1. N2H4* → NH2NH* + H* on Cp-precovered Rh(111) (1.9 Cp/nm²), 1.57 nm² cell: r2SCAN+rVV10//rev-vdW-DF2 (remark: the same calculation in rev-vdW-DF2 missed its lab check on clean surfaces' barriers; the slab's lower magnetic state isn't used; the clean surface's cell may differ in width) ΔE_TS relative to the clean surface (gas-phase reference for both) 0.33 eV